Formula & System & Method & Remark & Decadic logarithm of the rate coefficient in s⁻¹ for reaction out of the adsorbed state at 250 °C \\
\hline
non-crystalline SiO$_2$ with 4.1 surface OH groups per square nanometer & reaction O-[C3H9Si]* + HfCl4 → O-HfCl3* + [C3H9Si]Cl at a full inhibitor layer of (dimethylamino)trimethylsilane (bound by SiMe3(NMe2) + H* → SiC3H9* + C2H7N; 2.8 per nm²), at a gas pressure of 10 Pa, in a 1.45 nm² simulation cell & transition-state theory on HSE06-D3(BJ)//r2SCAN+rVV10 & not checked against measurements; one patch of a glass that a learned potential made; the slab has a lower form; with estimated vibrations & -2.7 \\